Computed values

Crystal	Symmetry	Case	Method	Remark	Result
Au5Cu4	I4/mmm	-	EAM (force field)	-	bulk modulus B_0 142 GPa
NiSrBaF6	P3m1	-	DFT (r2SCAN)	-	total magnetic moment per atom 0.22 μ_B/atom
Pd9MnCa2	P4/mmm	neutral vacant Ca site, 24 atoms per supercell	DFT (r2SCAN)	-	DOS near E_F (about ±0.4 eV) 0.786 states/eV per atom; spin polarization near the Fermi level -10.91 %; total spin moment per cell 11.49 μB; maximum spin magnetic moment on a single atom 4.332 μB
Ag3RuCa2O6	C2/m	Zn-on-Ag substitution (3-fold site), 1-in-9 replacement	r2SCAN+D3(BJ)	not the ground state; doubtful: it includes the strain energy of another functional's geometry	ΔE_sub -1.27 eV
YBaF5	C2/c	Eu-on-Y substitution, 1-in-4 replacement	DFT (r2SCAN)	-	ΔE_sub 1.97 eV
Ca3Al2Si2	Immm	(010) surface, 11.1 Å film	PET-OMat-S (machine-learned potential)	-	surface formation energy 0.77 J/m2
AlCuNiZr	P-6m2	-	DFT (r2SCAN)	-	DOS near E_F (about ±0.2 eV) 0.580 states/eV per atom
Sn4PtS10	C2/m	-	r2SCAN+D3(BJ)	-	volume 22.2 Å^3/atom